r²SCAN+rVV10 run on isolated slab with 4 metal-atom layers built from bulk ferroelectric Pca21 Hf₀.₅Zr₀.₅O₂ in the (100) orientation, P along c, Hf and Zr ordered on alternate planes, F substituted for 2 O per 26 Å² on each face, 2 F per O removed (remark: not checked against measurements; the k-mesh can miss a band edge) finished: electron affinity (from the bulk band edge, polarization's positive face) = 4.92 eV, electron affinity (from the bulk band edge, polarization's negative face) = 4.95 eV
one-shot HSE06 on r²SCAN+rVV10 orbitals and geometries run on isolated slab with 8 metal-atom layers built from bulk ferroelectric Pca21 HfO₂ in the (011) orientation, polar axis: c, cell area: 37 Å², adsorbed H₂O: 4 per face, H⁺ moved from positive to negative face: 1 (remark: not checked against measurements; some molecules are loosely bound and turn easily; sensitive to the arrangement of H; the k-mesh can miss a band edge) finished: electron affinity (from the bulk band edge, polarization's positive face) = 1.60 eV, electron affinity (from the bulk band edge, polarization's negative face) = 0.02 eV
r²SCAN+rVV10 run on isolated slab with 8 metal-atom layers built from bulk ferroelectric Pca21 ZrO₂ in the (110) orientation, polar along c, 1 × (2 N in place of 3 O) on each face of the 37 Å² cell (remark: not checked against measurements; the k-mesh can miss a band edge) finished: electron affinity (from the bulk band edge, mean of both faces) = 1.57 eV